Computed values

Compound & Symmetry & System & Functional & Remark & γ$_{surf}$ [J/m²] \\
\hline
monoclinic TaHf$_{3}$Sc$_{8}$N$_{12}$ & C2/m & (13$\bar{3}$) slab & DFT (r2SCAN) & - & 1.5 \\
trigonal NaCrSe$_{2}$O$_{6}$ & P3 & (10$\bar{1}$1) slab & r2SCAN+U & - & 0.6 \\
hexagonal Rb$_{2}$Si$_{4}$O$_{9}$ & P6$_{3}$/m & (11$\bar{2}$2) slab & DFT (r2SCAN) & perhaps lowered by a distortion & 1.4 \\
trigonal Al$_{3}$PtCo$_{2}$ & P$\bar{3}$m1 & (01$\bar{1}$1) slab & DFT (r2SCAN) & - & 2.1 \\
triclinic Be$_{5}$LiNOF$_{12}$ & P1 & (10$\bar{1}$) slab & r2SCAN+rVV10 & - & 0.4 \\
CsTlBr3 & Fm-3m & (100) surface & r2SCAN+rVV10 & - & 0.2 \\
LiPN2 & I-42d & (001) surface & DFT (r2SCAN) & may be polar & 2.6 \\
orthorhombic Cd$_{2}$MgRbCsTe$_{4}$ & P2$_{1}$2$_{1}$2$_{1}$ & (100) slab & r2SCAN+rVV10 & - & 0.1 \\
monoclinic PbAs$_{2}$Te$_{4}$ & C2/m & (111) slab & r2SCAN+rVV10 & - & 0.3 \\
orthorhombic AuKS & Ccc2 & (100) slab & DFT (r2SCAN) & may be polar & 0.4 \\
trigonal Be$_{2}$MgN$_{2}$ & P$\bar{3}$m1 & (0001) slab & DFT (r2SCAN) & - & 1.5 \\
Sc2O2S & P63/mmc & (0001) surface & DFT (r2SCAN) & - & 1.0 \\